Computed values

Calculations on a S_{Br} center (site 2 of 3) in monoclinic K2TeBr6 [P2_1/c, monoclinic] (1 in 24) with DFT (PBEsol) yield a net spin moment of the cell of 0.994 μB and a largest spin moment on one atom of 0.211 μB. With DFT (PBEsol), we obtain for an Ir_{V} center in orthorhombic MgVO3 [Cmcm, orthorhombic] (1 in 6) a net spin moment of the cell of 4 μB and a largest spin moment on one atom of 0.735 μB. Calculations on an Al_{Zn} center in orthorhombic Cu2ZnSnO4 [Pmm2, orthorhombic] (1 in 4) with HSE06+D3(BJ) yield a net spin moment of the cell of 3 μB and a largest spin moment on one atom of 0.717 μB. Calculations on a Hf_{Y} center (6-fold site) in orthorhombic MgY2O4 [Imma, orthorhombic] (1 in 8) with DFT (PBEsol) (remark: doubtful) yield a net spin moment of the cell of 0.118 μB and a largest spin moment on one atom of 0.014 μB. Calculations on a P_{O} center (next to 1 Nb) in wolframite-type InNbO4 (1 in 16) with DFT-LDA yield a net spin moment of the cell of 1 μB and a largest spin moment on one atom of 0.316 μB. With r2SCAN+D3(BJ)-ATM, we obtain for a Cl_{Se} center (site 1 of 3) in monoclinic BaYBSe4 [P2_1/m, monoclinic] (1 in 16) a net spin moment of the cell of 1 μB and a largest spin moment on one atom of 0.265 μB. Calculations on Zn substituting for N in AgBC4N4 [P-43m] (1 in 16) with DFT-LDA yield a net spin moment of the cell of 1 μB and a largest spin moment on one atom of 1.416 μB. With DFT (PBEsol), we obtain for a Mn_{Ag} center in rhombohedral Ag3NO3Se [R3c, rhombohedral] (1 in 12) (remark: doubtful: the moment doesn't fit the electron count, so bands are partly filled on this k-mesh) a net spin moment of the cell of 4.929 μB and a largest spin moment on one atom of 3.955 μB.